Simulation summary

When Al3P2Sb (space group P3m1) is calculated with GGA-PBEsol, the formation energy per atom is -0.35 eV/atom. We ran GGA-PBEsol on an ultrathin sheet of Ga$_2$SbAsSe$_3$Te$_3$ and found that its formation energy per atom is -0.17 eV/atom. When orthorhombic SrY$_2$CoO$_5$ (space group No. 71) (spins ferromagnetic) is calculated with revPBE (remark: doubtful: it includes the strain energy of another functional's geometry), the formation energy per atom is -2.53 eV/atom. In experiments on CoSe2 (Pa-3), the formation enthalpy is -105.5 kJ/mol (298.15 K, selected mean of calorimetric and electrochemical cell values). We ran SevenNet-0 (machine-learned potential) on cubic CoSe2 (space group Pa-3) and found that its formation energy per atom is -0.29 eV/atom. We ran r²SCAN on trigonal LaBiAl$_2$O$_6$ (space group No. 164) and found that its formation energy per atom is -2.68 eV/atom. We ran MACE-MPA-0 (machine-learned potential) on monoclinic Pt$_5$RuGe$_2$Si (space group No. 6) and found that its formation energy per atom is -0.40 eV/atom. We ran MACE-MPA-0 (machine-learned potential) on LaTaO4 (space group Cmc21) and found that its formation energy per atom is -3.43 eV/atom. We ran GGA-PBEsol on trigonal ZrTa$_2$C$_3$ (space group No. 164) and found that its formation energy per atom is -0.79 eV/atom. When monoclinic ordered AlAs$_{0.25}$Sb$_{0.5}$P$_{0.25}$ (space group No. 6) is calculated with r²SCAN, the formation energy per atom is -0.40 eV/atom. As measured, BeH2 (phase not stated) has a formation enthalpy of -4.6 kcal/mol (298.15 K). We ran SevenNet-l3i5 (machine-learned potential) on trigonal BeH$_2$ (space group No. 152) and found that its formation energy per atom is -0.04 eV/atom. When cubic Cr$_3$InN$_4$ (space group No. 221) is calculated with GGA-PBE (remark: not the ground state), the formation energy per atom is 0.04 eV/atom. When tetragonal Nb$_4$Pd$_3$P$_8$ (space group No. 115) is calculated with BLYP (remark: doubtful: it includes the strain energy of another functional's geometry), the formation energy per atom is -0.32 eV/atom. We ran DFT-LDA on tetragonal Sr$_2$MnFeO$_6$ (space group No. 123) (remark: doubtful: it includes the strain energy of another functional's geometry) and found that its formation energy per atom is -2.44 eV/atom. We ran GGA-PBE on ilmenite NaSbO$_3$ (space group No. 148) and found that its formation energy per atom is -1.57 eV/atom. We ran r²SCAN on hexagonal MoSSe (space group No. 186) (remark: doubtful: it includes the strain energy of another functional's geometry) and found that its formation energy per atom is -0.84 eV/atom. When tetragonal SnPbSeTe (space group No. 123) is calculated with GGA-PBE, the formation energy per atom is -0.39 eV/atom.